Computed values

| crystal | space group | case | method | remark | result |
|---|---|---|---|---|---|
| gaseous Mo(PF3)2 | - | name: bis(trifluorophosphine)molybdenum | binary-encounter-Bethe (BEB) theory on Hartree-Fock orbitals with an ωB97M-V threshold | not checked against measurements; Hartree-Fock's electronic state may differ from DFT's; a ground state's spin is unsure | maximum total electron-impact ionization cross section 15.9 Å²; incident electron energy at maximum ionization cross section 96 eV |
| the gas-phase dissociation Re(O)H⁺ → ReH + O⁺ | - | - | ωB97M-V//ωB97X-D3(BJ) | not checked against measurements; includes a large, rough spin-orbit shift; a ground state's spin is unsure | energy change on dissociation at 0 K 11.39 eV |
| gas-phase dissociative ionization e⁻ + AlMe(SH) → Al(SH)⁺ + CH3 + 2 e⁻ | - | - | CCSD(T)//ωB97X-D3(BJ) | not checked against measurements | reaction threshold energy from thermochemistry at 0 K 10.26 eV |
| loss of one H atom from adsorbed NH2N to the Ru(10-15) surface, leaving NHN* and H* | - | - | harmonic transition-state theory on optB88-vdW//rev-vdW-DF2 | the same calculation in rev-vdW-DF2 missed its lab check on barriers | log10 of the forward rate constant in s⁻¹ at 200 °C 7.1; log10 of the forward rate constant in s⁻¹ at 300 °C 8.2; log10 of the forward rate constant in s⁻¹ at 400 °C 8.9; log₁₀(k_−1/s⁻¹), reverse step, per site with θ = 1 for each reacting adsorbate, T = 300 °C -0.2 |
| tantalum selenide (Ta2Se) | P4/nmm | r2SCAN-relaxed structure | HSE06 + Boltzmann transport with a constant mean free path | not checked against measurements; without dispersion, so weakly bound layers or chains may lie too far apart | orbital magnetoresistance with the field perpendicular to the current (three-axis average, field × mean free path = 100 T nm) 2.3 %; orbital magnetoresistance with the field perpendicular to the current (three-axis average, field × mean free path = 1000 T nm) 74 %; orbital LMR at B × MFP = 100 T nm (mean of three axes) 0.75 %; orbital LMR at B × MFP = 1000 T nm (mean of three axes) 20 % |
| orthorhombic (Pca2_1) ZrO2(001) ferroelectric capacitor with Mo(110) electrodes at zero bias | - | monodomain film of 8 cation layers, body-centered cubic molybdenum strained to match it, abrupt interfaces, cubic fluorite as the nonpolar reference | r2SCAN+rVV10 | this method missed its lab check; includes any change in the interface's bonding | n-type Schottky barrier for P away from the electrode relative to P toward it 0.20 eV; electron barrier change ΔΦ_n upon switching, scaled to the thick-film limit (polarization away from the electrode minus toward it) 0.20 eV; effective charge-screening length l_eff 0.017 Å |
| bare Cu(111) surface | - | reaction C4H10N* → C4H9* + HN* at a full inhibitor layer of butylamine (bound by BuNH2 → C4H10N* + ½ H2; 6.1 per nm²), slab cell with a surface area of 1.48 nm² | r2SCAN+rVV10 | - | QTAIM charge of the reacting Cu atom at the transition state 0.34 e; QTAIM charge of the reacting C atom at the transition state -0.10 e; QTAIM charge of the reacting N atom at the transition state -1.08 e |
| gas-phase reaction POCl3 → PCl3 + O | - | - | a collision-limit estimate on r2SCAN-D4//PBE0-D3(BJ) | not checked against measurements | upper-limit estimate of log10(k_∞ / s⁻¹) at T = 200 °C -39.8; upper-limit estimate of log10(k_∞ / s⁻¹) at T = 300 °C -29.8; upper-limit estimate of log10(k_∞ / s⁻¹) at T = 400 °C -22.7 |
| the gas-phase ligand exchange TiI4 + SiH2Cl2 → TiHI3 + SiHCl2I | - | - | r2SCAN-D4//ωB97X-D3(BJ) | not checked against measurements | ΔH_rxn at 298 K 104.7 kJ mol⁻¹ |
| InGaZnO4 (R3m) with Al on 25% of the Ga sites (3.1×10²¹ cm⁻³) | - | crystal with Ga and Zn in separate layers, periodic array of neutral dopants, at the undoped r2SCAN lattice, site symmetry 3m | r²SCAN | not checked against measurements | mean bond distance between the aluminum atom and its first neighbours 1.873 Å; length of the shortest bond to aluminum 1.850 Å; longest bond distance from Al to its first coordination shell 1.914 Å; off-site displacement of the aluminum atom 0.01 Å; mean nearest-neighbour distance at the substitution site in the pristine host 1.932 Å |
| indium phosphide (InP) | - | Li_{In} center, charge state -2, free-carrier scattering neglected, defect concentration 1 × 10²⁰ cm⁻³ | HSE06 (partly with r2SCAN force constants) + T-matrix and Boltzmann transport | the same calculation in r2SCAN missed its lab check on dopants that give free carriers; the defect's scattering is probably a little low; the change in the bonds probably reaches beyond the atoms calculated | lattice thermal conductivity κ_L at 200 K 33.6 W m⁻¹ K⁻¹; lattice thermal conductivity κ_L at 400 K 20.1 W m⁻¹ K⁻¹; lattice thermal conductivity κ_L at 600 K 14.6 W m⁻¹ K⁻¹ |
| clean α-Al2O3(0001) | - | Cl atom (in Cl4Nb; bonded to Nb; one of 2 alike) of reacted NbCl5 (split into Cl4Nb (on Al and O) and Cl (on Al)), θ = 0.73 nm⁻² | r2SCAN on r2SCAN+rVV10 geometries | other products may be lower | Q_Bader of Cl (ground state) -0.47 e; final-state partial charge on Cl from Bader analysis, including the charge of the core hole 0.09 e; Bader electrons gained by the adsorbate upon core-hole creation (overestimates the charge transfer) 0.29; range of initial-state Cl 2p3/2 core-level shifts among like atoms (max − min) 0.15 eV |
| carbon-bridged OSG (SiCOH) with bridging CH2:O = 1:3 (model Si32C16O48H32) | - | one H2O molecule | r2SCAN+rVV10 | not checked against measurements; the glass is a bond-switching model | energy of solution at the energetically preferred site (w.r.t. the free gas, negative means bound, median of 5 model cells) -0.57 eV; ZPE-corrected solution energy at the most stable site (relative to the free gas, negative if bound, median of 5 cells) -0.48 eV |
| SiH adlayer on Si-terminated NiSi2(111) | - | lateral cell area: 1.15 nm² | r2SCAN+rVV10//rev-vdW-DF2 | not checked against measurements; the surface itself rearranges | adlayer formation energy per adsorbate at 7.8/nm², with gaseous SiH4 and H2 as reference states -0.40 eV |
| β-Si3N4 | - | Cr_{Si} center, most stable geometry for each charge state | DD-r2SCAN | not checked against measurements | defect relaxation volume for q = 0 4.6 Å³ |
| dissociation of Si(CH3)3(OC(CH3)(CHC(CH3)(O)))* into Si(CH3)2(OC(CH3)(CHC(CH3)(O)))* and CH3* on Mo(110) | - | - | rev-vdW-DF2 | not checked against measurements | ΔE_rxn (species adsorbed separately) -0.76 eV |